Q: What does r2SCAN+rVV10 give for the rhombohedral SnBi2Sb2(0001) surface (R-3m, no. 166)?
A: The surface energy is 0.43 J/m2.

Task: estimate the r2SCAN+rVV10 result for the tetragonal MgBeSe2(110) surface (I-42d, no. 122).
Answer: surface energy 0.63 J/m2

Q: What does r²SCAN give for the monoclinic ScAl7N8(010) surface (Cm, no. 8)?
A: The surface energy is 3.23 J/m2.

Q: What does r2SCAN+rVV10 give for the rhombohedral GaAl4Sb5(11-20) surface (R3m, no. 160)?
A: The surface energy is 0.75 J/m2.

Task: estimate the r2SCAN+rVV10 result for the orthorhombic NaBr2Cl(001) surface (Pnma, no. 62).
Answer: surface energy 0.20 J/m2

Task: estimate the r²SCAN result for the rhombohedral Rb6BaBi7O21(21-31) surface (R-3, no. 148).
Answer: surface energy 0.62 J/m2

Q: What does r²SCAN give for the orthorhombic Lu3GeS2(105) surface (Immm, no. 71)?
A: The surface energy is 0.89 J/m2.

Task: estimate the r2SCAN+U result for the (011) surface of CrNbO4 (P2/c).
Answer: surface energy 1.40 J/m2

Q: What does r²SCAN give for the hexagonal Au2In3(10-11) surface (P63/mmc, no. 194)?
A: The surface energy is 0.75 J/m2.

Q: What does GGA-PBEsol give for the monoclinic Zr4N5(101) surface (C2/m, no. 12)?
A: The surface energy is 1.39 J/m2.

Task: estimate the r²SCAN result for the (011) surface of LiGa2 (Imma).
Answer: surface energy 0.65 J/m2

Task: estimate the r²SCAN result for the rhombohedral CaSc3O4(01-18) surface (R-3m, no. 166).
Answer: surface energy 0.93 J/m2